crystal & space group & functional & result & measured \\
\hline
VMoCoPt & Pmmm & r2SCAN & Co–Pt nearest-neighbor distance 2.65 Å; V–Mo nearest-neighbor distance 2.65 Å & - \\
orthorhombic Ba$_2$Rh$_2$Zn & Immm & r2SCAN & bare intraband plasma frequency ħω_p 3.51 eV; unscreened plasma energy (minimum over polarisation directions) 3.03 eV; ħω of the lowest plasmon 9.61 eV; total solar absorptance of an opaque surface 48 %; daylight transmission at 10 nm thickness 32 %; hyperbolic window width 0.00 eV & - \\
tetragonal NbO$_4$Sc & I4$_1$/a & r2SCAN & pressure coefficient of the band gap dE_g/dP 2.1 meV/GPa; calculated bandgap volume deformation potential α$_V$ -0.33 eV; calculated direct-gap volume deformation potential a$_V$ -1.34 eV; bulk modulus (K) 160 GPa & - \\
monoclinic F$_5$KSn & C2/c & r²SCAN+SOC & valence-band spin-splitting energy 0.00 meV; VB spin-splitting coefficient α 0.00 eV Å; spin splitting of the conduction band 0.00 meV; conduction-band spin-splitting coefficient α 0.00 eV Å & - \\
scheelite-type O$_4$VY & - & HSE06 & calculated VBM–CBM gap 4.40 eV & O4VY (I41/amd): band gap = 3.8 eV \\
monoclinic AsPSb$_2$Sc$_4$ & P2/m & r2SCAN & Sc–P nearest-neighbor distance 2.71 Å; Sc–As nearest-neighbor distance 2.74 Å; Sc–Sb nearest-neighbor distance 2.90 Å & - \\
monoclinic CrCsP$_2$S$_2$Se$_5$ & C2 & r²SCAN+rVV10 & hole eff. mass (3° from [101]) 0.91 m_0; hole eff. mass (18° from [10$\bar{1}$]) 6.6 m_0 & - \\
orthorhombic CuFrS$_4$Sm$_2$ & Cmcm & r²SCAN+rVV10 & ΔH$_f$ -1.89 eV/atom & - \\
triclinic C$_8$H$_{16}$CoO$_{12}$ & P$\bar{1}$ & r²SCAN+U+rVV10 & C$_{11}$ 28.8 GPa; C$_{12}$ 12.9 GPa; C$_{13}$ 15.3 GPa; C$_{22}$ 47.0 GPa; C$_{23}$ 23.2 GPa; C$_{33}$ 52.5 GPa & - \\
Rb3Au3Bi2 & R-3m & r²SCAN+rVV10 shifted to the HSE06 gap & index of refraction at 589 nm for light polarized perpendicular to the c-axis 4.63; refractive index n$_c$ at 589 nm 4.59 & - \\
BaV2O6 & P21/c & HSE06 & calculated minimum vertical gap between the valence and conduction bands 3.62 eV; calculated band gap including spin-orbit coupling 3.62 eV & - \\
monoclinic PaRb$_3$Te$_6$Y$_2$ & C2/m & r²SCAN+rVV10 & density of electronic states at ε$_F$ 0.56 per eV per atom & - \\
double perovskite strontium iron molybdenum oxide & No. 87 & r²SCAN+U & mean net atomic charge of Sr from Bader analysis 1.63 e; mean net atomic charge of Fe from Bader analysis 1.93 e; mean net atomic charge of Mo from Bader analysis 2.65 e; mean net atomic charge of O from Bader analysis -1.31 e & - \\
rhombohedral AgBaIn$_2$ & R3m & r2SCAN & number of 5p electrons per indium atom in filled states 2.5; normalized first moment of the occupied In 5p projected density of states about E$_F$ -2.12 eV & - \\
C12H21N2NaS & P-1 & r²SCAN+rVV10 & electron band mass 25.00 m_0 & - \\
orthorhombic InMgZn$_2$ & Amm2 & r2SCAN & number of 3d electrons per zinc atom in filled states 10; normalized first moment of the occupied Zn 3d projected density of states about E$_F$ -7.84 eV; number of 5s electrons per indium atom in filled states 1.6; normalized first moment of the occupied In 5s projected density of states about E$_F$ -5.60 eV; number of 5p electrons per indium atom in filled states 3.1; normalized first moment of the occupied In 5p projected density of states about E$_F$ -3.44 eV & - \\
tetragonal Ga$_2$MnRh & P4/mmm & r2SCAN & electric field gradient V$_{zz}$ at Mn 1.86 ×10²¹ V/m²; (V$_{xx}$ − V$_{yy}$)/V$_{zz}$ at the Mn site 0.84; absolute value of eQV_zz/h at the manganese nucleus 14.8 MHz; highest Mn NQR frequency 4.03 MHz; electric field gradient V$_{zz}$ at Rh 6.03 ×10²¹ V/m²; (V$_{xx}$ − V$_{yy}$)/V$_{zz}$ at the Rh site 0.07 & - \\
Mg3BiSb & P-1 & r²SCAN+rVV10 & ΔE(VB1–VB2) 0.24 eV & - \\
triclinic F$_8$MnTl$_2$ & P$\bar{1}$ & r²SCAN+U & magnetic moment 0.00 μ_B/atom & - \\
C8H12BrNO3 & P1 & r²SCAN+rVV10 & mean net atomic charge of C from Bader analysis 0.34 e; mean net atomic charge of H from Bader analysis 0.07 e; mean net atomic charge of O from Bader analysis -0.94 e; mean net atomic charge of N from Bader analysis -0.56 e; mean net atomic charge of Br from Bader analysis -0.14 e & - \\
orthorhombic MnPt$_2$Zn$_2$ & Cmmm & r2SCAN & volume 14.4 A^3/atom & - \\
Ruddlesden-Popper Fe$_3$O$_{10}$Sr$_4$ & - & r²SCAN+U & Fe–O nearest-neighbor distance 1.92 Å; Sr–O nearest-neighbor distance 2.50 Å & - \\
CaLaAg2 & P4/mmm & r2SCAN & Ca 3d partial density of states at the Fermi level per eV per Ca atom 0.59; La 5d partial density of states at the Fermi level per eV per La atom 1.38; La 4f partial density of states at the Fermi level per eV per La atom 0.16; Ag 4d partial density of states at the Fermi level per eV per Ag atom 0.060 & - \\
La3Pd4Si2 & C2/m & r2SCAN & mean net atomic charge of La from Bader analysis 1.60 e; mean net atomic charge of Pd from Bader analysis -1.05 e; mean net atomic charge of Si from Bader analysis -0.30 e & - \\
Ba3Bi2ThO9 & P-3m1 & r2SCAN & total solar absorptance of an opaque surface 81 %; daylight transmission at 10 nm thickness 88 %; hyperbolic window width 0.00 eV; average interband ε₂ between 800 and 2500 nm 6.4 & - \\
orthorhombic H$_3$KMgN$_2$ & Pnma & r2SCAN & number of 3p electrons per potassium atom in filled states 6.0; occupied K 3p band center relative to the valence band maximum -13.41 eV; number of 2p electrons per nitrogen atom in filled states 4.7; occupied N 2p band center relative to the valence band maximum -2.44 eV; number of 1s electrons per hydrogen atom in filled states 0.4; occupied H 1s band center relative to the valence band maximum -5.81 eV & - \\
monoclinic Be$_2$MgRb$_2$Se$_4$ & C2/m & r2SCAN & mean net atomic charge of Rb from Bader analysis 0.80 e; mean net atomic charge of Mg from Bader analysis 1.68 e; mean net atomic charge of Be from Bader analysis 1.64 e; mean net atomic charge of Se from Bader analysis -1.64 e & - \\
orthorhombic Co$_5$IrMn$_6$ & Immm & r2SCAN & Mn–Co nearest-neighbor distance 2.45 Å; Mn–Ir nearest-neighbor distance 2.53 Å & - \\
SrMg2Au2Ga2 & R-3m & r2SCAN & hyperbolic window width 0.00 eV; average interband ε₂ between 800 and 2500 nm 27 & - \\
monoclinic CuO$_9$P$_3$ & Cc & r2SCAN & Curie-Weiss temperature θ$_{CW}$ 26 K & - \\
tetragonal Mg$_2$P$_4$SiSn & I$\bar{4}$ & r2SCAN & electric field gradient V$_{zz}$ at Sn -0.52 ×10²¹ V/m²; (V$_{xx}$ − V$_{yy}$)/V$_{zz}$ at the Sn site 0.00; electric field gradient V$_{zz}$ at Si 0.31 ×10²¹ V/m²; (V$_{xx}$ − V$_{yy}$)/V$_{zz}$ at the Si site 0.00; electric field gradient V$_{zz}$ at P -7.64 ×10²¹ V/m²; (V$_{xx}$ − V$_{yy}$)/V$_{zz}$ at the P site 0.92 & - \\
monoclinic AgF$_5$Mn & C2/c & r²SCAN+U & ΔH$_f$ -2.18 eV/atom & - \\